First-principles data

Within DFT (PBEsol), rhombohedral La2B (R-3m, no. 166) (remark: without LO-TO splitting) is found to have a highest Γ-point phonon frequency of 397 cm-1.
Within PBE0, monoclinic Rb2TiF4Cl2 (C2/m, no. 12) is found to have a mean atomic volume of 22.3 Å³/atom.
Within optB88-vdW, tetragonal ScTi2Si2 (P4/mbm, no. 127) is found to have a mean atomic volume of 16.4 Å³/atom.
Within DFT-LDA, cubic ZrP (zirconium monophosphide) (Fm-3m, no. 225) is found to have a formation energy from the elements of -1.46 eV/atom.
rhombohedral Lu3InS6 (R3, no. 146) was studied in r²SCAN+D3(BJ) (remark: doubtful: it includes the strain energy of another functional's geometry), where its formation energy from the elements equals -2.00 eV/atom.
Within DFT (PBEsol), rhombohedral Cs2PbS2O8 (R-3m, no. 166) is found to have an average electron effective mass of 1.17 m_e.
Within DFT-LDA, triclinic Mg6S2Te3Se (P1, no. 1) is found to have an average electron effective mass of 0.18 m_e.
monoclinic BaSr2NiO4 (C2/c, no. 15) was studied in DFT (PBEsol), where its avg. NN distance (O) equals 2.003 Å.
Within r²SCAN+D3(BJ), hexagonal ZrS2 (zirconium disulfide) (P6_3mc, no. 186) (-3% (0001) biaxial strain) is found to have a strain energy of 23.13 meV per atom and an avg. in-plane stress (+ = tension) of -5.560 GPa.
hexagonal AgCu6In (P-6m2, no. 187) was studied in r²SCAN-L, where its formation energy from the elements equals 0.05 eV/atom.
Within hybrid DFT (HSE06), RbMgBi (P4/nmm) (-1.5% biaxial strain in the (110) plane) is found to have a mean atomic volume of 35.2 Å³/atom.
Within AM05, orthorhombic HfSe2 (hafnium diselenide) (Fddd, no. 70) (remark: doubtful: it includes the strain energy of another functional's geometry) is found to have a formation energy from the elements of -1.31 eV/atom.
trigonal ScNi2P2 (P-3m1, no. 164) was studied in DFT (r2SCAN), where its lattice constant a equals 3.705 Å, its lattice parameter c equals 6.026 Å, its crystal density equals 5.199 g/cm^3 and its mean nearest-neighbour distance equals 2.307 Å.
tetragonal Hf2ZrRh (P4/mmm, no. 123) was studied in DFT (PBEsol), where its softest optical mode frequency at q = 0 (negative if unstable) equals 82.94 cm-1, its phonon-limited basal-plane resistivity at room temperature equals 37.64 μΩ·cm, its 300 K lattice-scattering resistivity along c equals 48.32 μΩ·cm and its average distance an electron travels between collisions at room temperature equals 3.094 nm.
monoclinic In3Ga3Sb2P4 (Cm, no. 8) was studied in DFT (r2SCAN), where its formation energy from the elements equals -0.30 eV/atom.
rhombohedral CaAgAl4Ge2 (R-3m, no. 166) was studied in PET-OMat-S (machine-learned potential), where its bulk elastic modulus equals 61 GPa.